Simulation summary

Hf(NEtMe)4 adsorbed on Ge(100)-(2×1), with one OH and one H on each dimer, and every OH on the same side of the row, intact molecule, surface coverage 0.39 nm^-2 by r2SCAN+rVV10 (remark: at best metastable, as a reacted form is lower in r2SCAN+rVV10) → length of the shortest adsorbate-to-surface Hf-O bond 2.35 Å, shortest donor-H-to-acceptor distance in O-H···N hydrogen bonds from the surface 1.75 Å, maximum adsorption-induced Hf–N bond length change 0.085 Å, maximum adsorption-induced C–N bond length change 0.028 Å